When an interstitial H atom in zinc-blende aluminum phosphide (defect charge of -1) is calculated with DFT (r2SCAN), the on-site force constant of H (softest direction) is 2.4 eV/Å², the on-site force constant of H (intermediate direction) is 3.2 eV/Å² and the on-site force constant of H (stiffest direction) is 3.8 eV/Å².